PBE+D3(BJ) run on In6Ga2Te3Se5 [Pm, #6], -1% biaxial strain in the (001) plane (remark: doubtful: the gap is so narrow that the bands may be inverted) finished: direction-averaged hole mass mh (harmonic mean) = 0.104 m₀
PBE run on Sc2InAlO6 [R3, #146] (remark: doubtful) finished: direction-averaged hole mass mh (harmonic mean) = 1.823 m₀